Calculated properties

At the r2SCAN level, Li4UO5 (I4/m) shows a compression modulus of 87 GPa.

At the r2SCAN level, Mn3Pd6Sn (C2/m) shows a compression modulus of 149 GPa.

At the r2SCAN level, corundum-type In2O3 shows a compression modulus of 176 GPa. In experiments on In2O3 (R-3c), the bulk modulus is 215.1 GPa (hexagonal).

At the r2SCAN level, Ba2Mo2O4(OH)F7 (P1) shows a compression modulus of 39 GPa.

At the r2SCAN level, orthorhombic Cd2PI (No. 33) shows a compression modulus of 32 GPa.

At the r²SCAN+rVV10 level, monoclinic AgCuZrTe3 (silver copper zirconium telluride) (No. 12) shows a compression modulus of 43 GPa.

At the r2SCAN level, Ru5Si3 (Pbam) shows a compression modulus of 268 GPa.

According to r2SCAN, tetragonal CaPd2Si2 (calcium palladium silicide) (No. 139) has a compression modulus of 115 GPa.

According to r2SCAN, hexagonal Re5B6 (rhenium boride) (No. 194) has a compression modulus of 361 GPa.

At the r2SCAN level, tetragonal Ta-Mn-Ga compound TaMnGa6 (No. 123) shows a compression modulus of 105 GPa.

At the r²SCAN+rVV10 level, tetragonal MgAl2Se4 (magnesium aluminum selenide) (No. 82) shows a compression modulus of 40 GPa.

At the r2SCAN level, tetragonal Co-Pt compound Co4Pt (No. 87) shows a compression modulus of 206 GPa.